Computed values

crystal; space group; method; E_form [eV/atom]
Sc4CO3; Pm-3m; r²SCAN; -2.69
Rb2PdPu3O12; C2/m; r²SCAN; -2.18
Y2NiRhB2N2; P-4m2; r²SCAN; -1.27
FePd8Al2; C2/m; r²SCAN; -0.49